First-principles data

Q: What does DFT-r2SCAN give for interstitial Na in Pb2ZrTiO6 [R3m]?
A: The nearest-neighbour distance d<sub>NN</sub> of Na (neighbour: O), charge +1 is 2.14 angstrom and the nearest-neighbour distance d<sub>NN</sub> of Na (neighbour: O), charge 0 is 2.16 angstrom.

Q: What does DFT-r2SCAN give for Na replacing Hf in HfO<sub>2</sub> [Pca2<sub>1</sub>]?
A: The nearest-neighbour distance d<sub>NN</sub> of Na (neighbour: O), charge -1 is 2.07 angstrom, the Na dopant offset from the lattice site at q = -1 is 0.24 angstrom, the nearest-neighbour distance d<sub>NN</sub> of Na (neighbour: O), charge -2 is 2.18 angstrom and the Na dopant offset from the lattice site at q = -2 is 0.07 angstrom.

Q: What does DD-RSH-CAM give for interstitial Na in zircon-type O<sub>4</sub>SiZr?
A: The nearest-neighbour distance d<sub>NN</sub> of Na (neighbour: O), charge +1 is 1.99 angstrom and the nearest-neighbour distance d<sub>NN</sub> of Na (neighbour: O), charge 0 is 2.01 angstrom.

Task: estimate the DFT-r2SCAN result for interstitial Na in rutile O<sub>2</sub>Ti.
Answer: nearest-neighbour distance d<sub>NN</sub> of Na (neighbour: O), charge +1 1.98 angstrom and nearest-neighbour distance d<sub>NN</sub> of Na (neighbour: O), charge 0 1.98 angstrom